Simulation summary

Within r2SCAN+SOC, monoclinic V3Zn6Al2Ga in C2/m, monoclinic ((001) plane strained biaxially by -2.25%) is found to have an average volume per atom of 13 Å³ per atom.